Fr$_2$NaFeCl$_6$ [#225], (110) slab, 14.6 Å film by optPBE-vdW => ionization energy 6.18 eV
MgCd$_2$Hg$_2$Te$_5$ [#44], (100) slab, 9.2 Å film by HSE06 hybrid DFT => ionization energy 5.67 eV